First-principles data

## Am$_2$OI$_3$ [C2/m]
r²SCAN+rVV10 results
N(E$_F$): 0.71 per eV per atom

## MoRu$_6$Al$_5$ [Cmmm]
r2SCAN meta-GGA results
N(E$_F$): 0.54 per eV per atom